Calculated properties

r²SCAN-D4/SMD//B3LYP-D4 with no outer waters gives the aqueous conversion of [Cd(C2H3O2)(H2O)6]⁺ (pentagonal bipyramidal, singlet, ligand bound by 1 carboxyl O) to [Cd(C2H3O2)(H2O)5]⁺ (octahedral, singlet, ligand bound by 1 carboxyl O) (balanced by liquid water; ligand, in any protonation state: acetate) (remark: not checked against measurements) a change in standard Gibbs free energy at 25 °C of -10.5 kJ mol⁻¹.

PBE0-D3(BJ)/SMD//B3LYP-D4 with no outer waters predicts that the aqueous conversion of [Cd(C6H4O2)(H2O)3] (distorted square pyramidal, singlet, ligand bound by 2 phenolic O) to [Cd(C6H5O2)(OH)(H2O)] (seesaw, singlet, ligand bound by 1 phenolic O and 1 phenolic OH, protonated at coordinated phenolic O) (balanced by liquid water; ligand, in any protonation state: catecholate) (remark: not checked against measurements) has a change in standard Gibbs free energy at 25 °C of 12.5 kJ mol⁻¹.

r²SCAN-D4/SMD//B3LYP-D4 with no outer waters predicts that the aqueous conversion of [RuO2F(OH)2]⁻ (trigonal bipyramidal, singlet) to [RuO2F(OH)2]⁻ (trigonal bipyramidal, triplet) (remark: not checked against measurements; a closed shell was kept, though an open one is lower) has a change in standard Gibbs free energy at 25 °C of -7.2 kJ mol⁻¹.

ωB97M-V/SMD//B3LYP-D4 with 12 explicit outer waters and a learned potential's vibrations predicts that the aqueous conversion of [Cu(NO3)2(H2O)2]⁻ (tetrahedral, singlet, ligand bound by 2 O) to [Cu(NO3)2(H2O)]⁻ (trigonal planar, singlet, ligand bound by 2 O) (balanced by liquid water; ligand, in any protonation state: nitrate) (remark: not checked against measurements; unsure by about 10 kJ/mol) has a change in standard Gibbs free energy at 25 °C of 8.0 kJ mol⁻¹.

r²SCAN-D4/SMD//B3LYP-D4 with no outer waters predicts that the aqueous conversion of [In(C4H5NO4)(H2O)3]⁺ (octahedral, singlet, ligand bound by 1 amine N and 2 carboxyl O) to [In(C4H6NO4)(OH)(H2O)4]⁺ (octahedral, singlet, ligand bound by 1 carboxyl O, protonated at amine N) (balanced by liquid water; ligand, in any protonation state: L-aspartate) (remark: not checked against measurements) has a change in standard Gibbs free energy at 25 °C of -2.7 kJ mol⁻¹.

ωB97M-V/SMD//B3LYP-D4 with no outer waters predicts that the aqueous conversion of [In(C3H4N2)2(H2O)4]³⁺ (octahedral, singlet, ligand bound by 2 ring N, protonated at ring N ×2) to [In(C3H4N2)2(H2O)5]³⁺ (pentagonal bipyramidal, singlet, ligand bound by 2 ring N, protonated at ring N ×2) (balanced by liquid water; ligand, in any protonation state: imidazole) (remark: not checked against measurements) has a change in standard Gibbs free energy at 25 °C of 8.1 kJ mol⁻¹.

LC-ωPBE-D3(BJ)/SMD//B3LYP-D4 with no outer waters predicts that the aqueous conversion of [Cu(C5H5N)(H2O)2]⁺ (distorted T-shaped, singlet, ligand bound by 1 ring N) to [Cu(C5H5N)(H2O)3]⁺ (tetrahedral, singlet, ligand bound by 1 ring N) (balanced by liquid water; ligand, in any protonation state: pyridine) (remark: not checked against measurements) has a change in standard Gibbs free energy at 25 °C of 10.4 kJ mol⁻¹.

PBE0-D3(BJ)/SMD//B3LYP-D4 with no outer waters gives the aqueous conversion of [Fe(C6H5O7)(OH)(H2O)2]⁻ (octahedral, sextet, ligand bound by 1 alcohol O and 2 carboxyl O, protonated at carboxyl O) to [Fe(C6H5O7)(OH)(H2O)2]⁻ (octahedral, sextet, ligand bound by 1 alcohol OH and 2 carboxyl O, protonated at coordinated alcohol O) (ligand, in any protonation state: citrate) (remark: not checked against measurements) a change in standard Gibbs free energy at 25 °C of 3.7 kJ mol⁻¹.

ωB97M-V/SMD//B3LYP-D4 with 12 explicit outer waters and a learned potential's vibrations gives the aqueous conversion of [Zn(C6H4O2)(OH)(H2O)]⁻ (tetrahedral, singlet, ligand bound by 2 phenolic O) to [Zn(C6H4O2)(OH)(H2O)2]⁻ (trigonal bipyramidal, singlet, ligand bound by 2 phenolic O) (balanced by liquid water; ligand, in any protonation state: catecholate) (remark: not checked against measurements; unsure by about 10 kJ/mol) a change in standard Gibbs free energy at 25 °C of 2.0 kJ mol⁻¹.

ωB97M-V/SMD//B3LYP-D4 with no outer waters predicts that the aqueous conversion of [MoO2(C6H6O7)(OH)]⁻ (distorted octahedral, singlet, ligand bound by 1 alcohol O and 2 carboxyl O, protonated at carboxyl O ×2) to [MoO2(C6H6O7)(OH)(H2O)]⁻ (octahedral, singlet, ligand bound by 1 alcohol O and 1 carboxyl O, protonated at carboxyl O ×2) (balanced by liquid water; ligand, in any protonation state: citrate) (remark: not checked against measurements) has a change in standard Gibbs free energy at 25 °C of 7.9 kJ mol⁻¹.

PBE0-D3(BJ)/SMD//B3LYP-D4 with no outer waters gives the aqueous conversion of [Hg(NH3)3(H2O)2]²⁺ (trigonal bipyramidal, singlet) to [Hg(NH3)3(H2O)]²⁺ (tetrahedral, singlet) (balanced by liquid water) (remark: not checked against measurements) a change in standard Gibbs free energy at 25 °C of -7.3 kJ mol⁻¹.

r²SCAN-D4/SMD//B3LYP-D4 with no outer waters gives the aqueous conversion of [Co(CHO2)(H2O)5]⁺ (octahedral, quartet, ligand bound by 1 carboxyl O) to [Co(CHO2)(H2O)4]⁺ (octahedral, quartet, ligand bound by 2 carboxyl O) (balanced by liquid water; ligand, in any protonation state: formate) (remark: not checked against measurements) a change in standard Gibbs free energy at 25 °C of 6.3 kJ mol⁻¹.